DFT results

We ran rVV10 on C5H10N2O2 (C2/c) and found that its enthalpy of formation is -0.26 eV per atom. We ran r2SCAN on Bi2Cu3KRb2 (R-3m) and found that its enthalpy of formation is -0.15 eV per atom. We ran optB88-vdW on Cd6PbS3Te4 (R3m) (remark: doubtful: it includes the strain energy of another functional's geometry) and found that its enthalpy of formation is -0.47 eV per atom. When AgCNO (P-1) is calculated with SevenNet-l3i5 (machine-learned potential) (remark: doubtful: it includes the strain energy of another functional's geometry), the enthalpy of formation is 0.33 eV per atom. When ZrFePd2 (I4/mmm) is calculated with PBEsol, the enthalpy of formation is -0.46 eV per atom. We ran PBEsol on ordered LaCo2Si0.5Ge0.5N (Amm2) (FM ordering) and found that its enthalpy of formation is -0.77 eV per atom. When FeS2Sc4Se (P2/m) is calculated with PBEsol, the enthalpy of formation is -1.33 eV per atom. We ran r2SCAN on MgHg3STe3 (Pmm2) and found that its enthalpy of formation is -0.45 eV per atom. When FeNi5PdPt (P4/mmm) is calculated with PBEsol, the enthalpy of formation is -0.03 eV per atom. When ordered Al0.5Ga0.5N (R-3m) is calculated with SevenNet-0 (machine-learned potential), the enthalpy of formation is -0.69 eV per atom. We ran PBEsol on NiW4 (I4/m) and found that its enthalpy of formation is 0.21 eV per atom. When Ca2O6SbY (Fm-3m) is calculated with PBEsol, the enthalpy of formation is -2.63 eV per atom.